Simulation summary

We ran r2SCAN+rVV10 with HSE06 band edges on P(010) (Cmce) on MgTiO3(0001) (R-3) and found that its valence-band edge of the film above that of the substrate is 2.07 eV and its conduction-band edge of the film above that of the substrate is -2.80 eV.

When BaTiO3(100) (Amm2) on CsPbCl3(100) (Pm-3m) is calculated with r2SCAN+rVV10 with HSE06 band edges, the valence-band edge of the film above that of the substrate is -2.71 eV.